Computed values

Q: What does HSE06 give for Co on Ga's site in chalcopyrite AgGaSe2 (I-42d)?
A: The transition level above valence band (0/-1) is 0.03 eV and the transition level below conduction band (0/-1) is 1.41 eV.

Q: What does HSE06 give for the O_{i}–Hf_{Si} center in alpha-quartz silicon dioxide (P3_221) (remark: Hf_Si–O_i(+1) is lower with its parts further apart)?
A: The transition level above valence band (+2/+1) is 1.16 eV, the transition level below conduction band (+2/+1) is 6.63 eV, the transition level above valence band (+1/0) is 1.42 eV and the transition level below conduction band (+1/0) is 6.36 eV.

Task: estimate the HSE06 result for the point defect Ho_{Mg} in hexagonal rubidium magnesium trifluoride (P6_3/mmc) (2a (0, 0, 0)) (remark: 4f levels left out).
Answer: transition level above valence band (+1/0) 8.41 eV and transition level below conduction band (+1/0) 0.89 eV

Q: What does DD-RSH-CAM give for the point defect C_{O} in zircon-type yttrium orthophosphate (remark: further charges may be stable)?
A: The transition level above valence band (+4/+2) is 2.90 eV, the transition level below conduction band (+4/+2) is 7.14 eV, the transition level above valence band (+2/0) is 3.49 eV, the transition level below conduction band (+2/0) is 6.55 eV, the transition level above valence band (0/-1) is 5.71 eV and the transition level below conduction band (0/-1) is 4.33 eV.

Task: estimate the r2SCAN result for the Hf_{Al}–C_{Al} center in alpha-aluminium oxide (remark: C_Al–Hf_Al(0) has rearranged away from the named sites).
Answer: transition level above valence band (+2/0) 3.39 eV

Q: What does r2SCAN+rVV10 with HSE06 band edges give for the point defect Sr_{Ag} in CsAg5Te3 (P4_2/mnm) (4g site at (0.18, 0.82, 0))?
A: The transition level above valence band (+1/0) is 0.51 eV and the transition level below conduction band (+1/0) is 0.01 eV.

Q: What does r2SCAN+rVV10 with HSE06 band edges give for the point defect V_{Mg} in MgGeTe2 (R-3m) (remark: Its formation energy is below zero at every Fermi level, so either the crystal takes up this defect in bulk, or a competing phase that would limit it isn't listed)?
A: The transition level above valence band (0/-1) is 0.00 eV, the transition level below conduction band (0/-1) is 0.63 eV, the transition level above valence band (-1/-2) is 0.00 eV and the transition level below conduction band (-1/-2) is 0.62 eV.

Task: estimate the r2SCAN+rVV10 with HSE06 band edges result for the point defect Li_{Hg} in HgCd2S3 (Cc).
Answer: transition level above valence band (+1/0) 0.04 eV, transition level below conduction band (+1/0) 1.48 eV, transition level above valence band (0/-1) 0.06 eV and transition level below conduction band (0/-1) 1.47 eV

Task: estimate the r2SCAN+rVV10 with HSE06 band edges result for P vacancy in In4AsP3 (Amm2) (site 4d at 0 0.25 0.62) (remark: further charges may be stable).
Answer: transition level above valence band (+1/-1) 0.78 eV and transition level below conduction band (+1/-1) 0.32 eV

Q: What does r2SCAN with HSE06 band edges give for the point defect Zr_{Y} in yttrium trifluoride (P-3c1)?
A: The transition level above valence band (-2/-3) is 8.85 eV and the transition level below conduction band (-2/-3) is 1.17 eV.

Q: What does r2SCAN+rVV10 with HSE06 band edges give for the point defect S_{i} in Ge2SiS4 (P2_1/c) (remark: further charges may be stable)?
A: The transition level above valence band (+2/0) is 0.30 eV, the transition level below conduction band (+2/0) is 2.74 eV, the transition level above valence band (0/-2) is 1.96 eV and the transition level below conduction band (0/-2) is 1.09 eV.

Q: What does r2SCAN with HSE06 band edges give for the point defect Zr_{Nd} in NdBi2O4Br (P4/mmm) (remark: further charges may be stable; 4f levels left out)?
A: The transition level above valence band (+1/0) is 2.13 eV and the transition level below conduction band (+1/0) is 0.01 eV.